- Sr2CaBiO6 (P21/c): r2SCAN meta-GGA single-crystal elastic constant C11 166 GPa, single-crystal elastic constant C12 77.7 GPa, single-crystal elastic constant C13 69.6 GPa, single-crystal elastic constant C22 163 GPa, single-crystal elastic constant C23 69.4 GPa, single-crystal elastic constant C33 156 GPa
- orthorhombic AsMnSe (No. 31): r2SCAN meta-GGA single-crystal elastic constant C44 44.4 GPa, single-crystal elastic constant C55 26.6 GPa, single-crystal elastic constant C66 30.8 GPa
- orthorhombic BaGa5Pd2 (No. 71): r2SCAN meta-GGA single-crystal elastic constant C11 118 GPa, single-crystal elastic constant C12 55.3 GPa, single-crystal elastic constant C13 30.6 GPa, single-crystal elastic constant C22 130 GPa, single-crystal elastic constant C23 44.1 GPa, single-crystal elastic constant C33 108 GPa
- orthorhombic Au6YZr (No. 25): r2SCAN meta-GGA single-crystal elastic constant C44 52.5 GPa, single-crystal elastic constant C55 27.8 GPa, single-crystal elastic constant C66 34.8 GPa
- monoclinic CuF2: r2SCAN meta-GGA single-crystal elastic constant C44 77.2 GPa, single-crystal elastic constant C55 32.1 GPa, single-crystal elastic constant C66 32.3 GPa, single-crystal elastic constant C15 -14.2 GPa, single-crystal elastic constant C25 -4.3 GPa, single-crystal elastic constant C35 -26.8 GPa
- SrFe2(P2O7)2 (P-1): r2SCAN+U single-crystal elastic constant C11 154 GPa, single-crystal elastic constant C12 50.3 GPa, single-crystal elastic constant C13 47.6 GPa, single-crystal elastic constant C22 187 GPa, single-crystal elastic constant C23 50.3 GPa, single-crystal elastic constant C33 116 GPa
- orthorhombic AsScV (No. 62): r2SCAN meta-GGA single-crystal elastic constant C44 102 GPa, single-crystal elastic constant C55 75.7 GPa, single-crystal elastic constant C66 115 GPa
- rhombohedral Ga2Mg3Se6 (No. 146): r2SCAN+rVV10 single-crystal elastic constant C15 0.4 GPa